When an In atom (bonded to 5 O at 2.06 to 2.31 Å and 1 F at 2.27 Å; bonded to the added F; 6.6 Å into the amorphous In3GaZn2O8 from the other interface) at an O vacancy with added 2 F (charge 0; 6.6 Å into the amorphous In3GaZn2O8 from the interface) in a stack of amorphous Al2O3 on amorphous In3GaZn2O8 is calculated with HSE06 ΔSCF (remark: atoms' shifts narrowly missed their lab check; one small model of the interface; includes a wider rearrangement of the stack), the defect-induced shift in the In 3d binding energy of the same atom is 0.42 eV.